Simulation summary

DFT (r2SCAN) predicts that an O vacancy holding one H (charge 0; as H on metal; the missing O was bonded to 1 In, 1 Ga and 1 Zn; nearest metals Zn at 1.7 Å, Ga at 1.9 Å, In at 2.8 Å, Ga at 3.2 Å and Zn at 3.7 Å) in low-density amorphous InGaZnO4 (4.75 g/cm³) (remark: not checked against measurements; a learned potential made the glass; it may ionize in a larger cell; this form is never the stable one in HSE06) has a root-mean-square width of the entire electron spin resonance spectrum arising from indium, gallium and hydrogen hyperfine interactions of 442.8 mT, a standard deviation of the complete electron paramagnetic resonance line shape from hyperfine coupling to all indium, gallium and hydrogen nuclei but the single largest contributor of 49.9 mT and a spin participation number divided by the number of atoms in the cell (N ≈ 170) of 0.045.